Computed values

formula & space group & functional & result \\
\hline
Mg2SeS & R-3m & r2SCAN & elastic constant (C11) 142 GPa; elastic constant (C12) 39.0 GPa; elastic constant (C13) 36.6 GPa; elastic constant (C33) 144 GPa; elastic constant (C44) 49.9 GPa; elastic constant (C14) -3.4 GPa \\
Ti$_{10}$Ge$_3$As$_3$ & P$\bar{6}$2m & r2SCAN & elastic constant (C11) 240 GPa; elastic constant (C12) 133 GPa; elastic constant (C13) 52.5 GPa; elastic constant (C33) 286 GPa; elastic constant (C44) 54.9 GPa \\
ZrTiCSb & P-3m1 & r2SCAN & elastic constant (C11) 174 GPa; elastic constant (C12) 126 GPa; elastic constant (C13) 113 GPa; elastic constant (C33) 227 GPa; elastic constant (C44) 102 GPa; elastic constant (C14) -7.9 GPa \\
Ba2GaSn3 & Cm & r2SCAN & elastic constant (C44) 42.9 GPa; elastic constant (C55) 26.2 GPa; elastic constant (C66) 17.3 GPa; elastic constant (C15) -15.7 GPa; elastic constant (C25) 4.6 GPa; elastic constant (C35) -2.2 GPa \\